{"compound": "2H-MoSe2", "system": "Ge-for-Se substitution", "method": "HSE06", "emission width at 300 K (electron capture at charge 0) [eV]": 0.26}
{"compound": "reactant complex of the gas-phase ligand exchange Ru(Me-amd)2(CO)2 + Al(CH3)3 → Ru(Me-amd)(CH3)(CO)2 + Al(Me-amd)(CH3)2", "system": "singlet; Me-amd: N,N'-dimethylacetamidinate", "method": "PBE0-D3(BJ)//ωB97X-D3(BJ)", "remark": "not checked against measurements", "enthalpy at 298 K relative to the separated reactants [kJ/mol]": -95.5}
{"compound": "dissociation of adsorbed SiH3Cl into adsorbed SiH2Cl and an adsorbed H atom on Si-terminated PtSi(011) (axes b < a < c)", "method": "rev-vdW-DF2", "remark": "this method missed its lab check", "activation barrier from the adsorbed reactant [eV]": 0.33, "energy of the transition state relative to the gas-phase reactant [eV]": 0.01}
{"compound": "Mn substituting for one Ir atom at a depth of 2.2 Å in Ir(111)", "method": "r²SCAN+rVV10 on rescaled rev-vdW-DF2 geometries", "remark": "the same calculation in rev-vdW-DF2 missed its lab check on pure metals", "substitution energy (Mn taken from a free Mn atom, Ir returned to solid Ir) [eV]": -4.76, "segregation energy (from the like site 4.4 Å deep, negative if this site is favored) [eV]": -0.42}